CaCd2 (space group #74) by r2SCAN meta-GGA => high-frequency edge of the phonon DOS 177 cm-1, arithmetic mean of the phonon frequencies 102 cm-1, Debye temp. (from avg. phonon frequency) 196 K, largest gap in the vibrational density of states (VDOS) 0 cm-1, vibrational energy at 0 K 19.0 meV/atom, specific heat capacity at constant volume cV (T = 298 K) 0.276 J/g·K
Zn2In2O5 (space group R3m) by r2SCAN meta-GGA => NLO coefficient d_powder 1.25 pm/V, maximum second-order NLO coefficient d for co-polarized fundamental and SH waves 1.56 pm/V, Miller's delta 0.031 pm/V